DFT results

We ran r2SCAN+rVV10 on a top Li atom (originally bonded to 5 F) carrying 1 I (the surface has 1 F fewer) on LiF (100) surface (1.18 nm² cell) and found that its Bader charge of the Li atom is 0.91 e, its outward displacement of the Li atom is 0.12 Å, its length of the Li atom's shortest bond to the surface is 1.86 Å and its number of the Li atom's remaining bonds to the surface is 4.